Computed values

r2SCAN meta-GGA run on LaYMgO4 (P21/c) finished: mean atomic volume = 14.1 A^3/atom
r2SCAN meta-GGA run on CuW (P-1, #2) finished: mean atomic volume = 13.9 A^3/atom
r2SCAN meta-GGA run on (01-11) Al11Ni12Si surface (P3, #143), nonmagnetic calculation finished: E_surf = 2.04 J m⁻²
r2SCAN meta-GGA run on TaSr4P (P4/nmm, #129) finished: mean atomic volume = 41.0 A^3/atom
r2SCAN+rVV10 run on SrGe4 (P21/m) finished: computed bandgap energy = 0.33 eV
r2SCAN meta-GGA run on (11-23) NiMn3Sc2 surface (R-3m, #166) finished: E_surf = 1.64 J m⁻²
r2SCAN meta-GGA run on BeCd4O5 (Pca21, #29) finished: formation energy = -1.57 eV atom⁻¹
r2SCAN meta-GGA run on Co6PdPt (P4/mmm), (104) surface finished: work function = 4.93 eV
r2SCANh run on stannite Cu2HgSiTe4 (I-42m) finished: formation energy = -0.20 eV atom⁻¹
r2SCAN+rVV10 run on TiAl2Mn5K3O16 (P1, #1) finished: mean atomic volume = 13.3 A^3/atom
r2SCAN meta-GGA run on Co3Ru (P-6m2) finished: largest site-resolved magnetic moment = 1.94 Bohr magnetons, saturation magnetization = 0.00 T, magnitude of the spin polarization at the Fermi level = 0.00 %, energy by which FM order is favored over the best competing order = -24 meV per magnetic atom
r2SCAN+rVV10 run on ZrCrSe3F (P21/m, #11) finished: area-normalized exfoliation energy = 15.7 meV/Å²